Computed values

wurtzite GaN [P63mc], Fe on Ga's site next to interstitial Li, charge +1, spin 5/2, about Cs symmetry, nucleus: Ga with 4 N at 1.94 to 1.95 Å, 3.19 Å from the atom with the most spin; HSE06 (remark: the isotropic part lacks core polarization); smallest-magnitude principal value of the ⁶⁹Ga hyperfine tensor 3.39 MHz; ⁶⁹Ga A-tensor eigenvalue of intermediate magnitude 4.11 MHz; ⁶⁹Ga A-tensor eigenvalue of largest magnitude 6.98 MHz